Simulation summary

zinc-blende ZnS(110) with a monolayer of H2S (one per top-layer Zn) that is one-third dissociated to SH and H, surface Zn atom (bonded to 3 S, and to S of the adsorbate; 2.1 Å below the adsorbate-free surface's top heavy atom) beside reacted EtSH (bonded to the surface, from which H2S came loose), at a coverage of 0.82/nm² | PBEsol ΔSCF on r2SCAN+rVV10 geometries (remark: its lab check passed, but had no case like this; the surface is metastable, as it has a lower form; its calibration, in a metal, may not carry over; other products may be lower) | Zn 2p3/2 BE (vs. E_vac of the adsorbate-free surface, one-point calibration to experiment) 1026.41 eV
hydroxylated (0001) surface of wurtzite ZnO with 5.6 bridging OH groups per nm², surface Zn atom (bonded to 4 O; 1.2 Å below the adsorbate-free surface's top heavy atom; one of 5 alike) beside reacted SiHMe3 (split into C3H9Si (on O) and H (on Zn)), at a coverage of 0.92/nm² | HSE06 ΔSCF on r2SCAN+rVV10 geometries (remark: its lab check passed, but had no case like this; the slab has an unscreened polarization field; the slab's own field lowers the top's lines by roughly 0.2 eV against the substrate's; its calibration, in a metal, may not carry over; other products may be lower) | Zn 2p3/2 BE (vs. E_vac of the adsorbate-free surface, one-point calibration to experiment) 1024.65 eV